Simulation summary

compound & space group & method & result \\
\hline
TiNb2Ge6 & C222 & r2SCAN & interband contribution to ε$_{2}$ at 0.5 eV 39; interband contribution to ε$_{2}$ at 0.75 eV 31; interband contribution to ε$_{2}$ at 1 eV 26; interband contribution to ε$_{2}$ at 1.25 eV 24; interband contribution to ε$_{2}$ at 1.5 eV 24; interband contribution to ε$_{2}$ at 2 eV 34 \\
tin bismuth antimonide Sn$_{2}$BiSb & R$\bar{3}$m & r²SCAN+rVV10 & interband contribution to ε$_{2}$ at 3 eV 3.5; interband contribution to ε$_{2}$ at 5 eV 1.6 \\
ScPt2In7 & I4/mmm & r2SCAN & interband contribution to ε$_{2}$ at 0.5 eV 112; interband contribution to ε$_{2}$ at 0.75 eV 83; interband contribution to ε$_{2}$ at 1 eV 40; interband contribution to ε$_{2}$ at 1.25 eV 22; interband contribution to ε$_{2}$ at 1.5 eV 18; interband contribution to ε$_{2}$ at 2 eV 21 \\
ordered Hf$_{0.5}$Zr$_{4.5}$Zn & P4/mmm & r2SCAN & interband contribution to ε$_{2}$ at 3 eV 14; interband contribution to ε$_{2}$ at 5 eV 6.5 \\